1. a-InGaZnO4, Zn atom (with a share of the trapped electrons; neighbours O at 1.94, 2.02 and 2.11 Å; nearest metal Ga at 2.58 Å; 1.56 Å from the defect) at an O vacancy holding one H (charge -1; as H on metal; the missing O was bonded to 1 In and 2 Ga; nearest metals Ga at 1.5 Å, Zn at 1.6 Å, Zn at 2.3 Å, Ga at 2.5 Å and Ga at 3.0 Å): r2SCAN (remark: such values missed their lab check; a learned potential made the glass; metals trap two of the electrons, and in HSE06 such forms are almost never as stable as charge +1) C_Q(⁶⁷Zn) -15.3 MHz, η (EFG) 0.83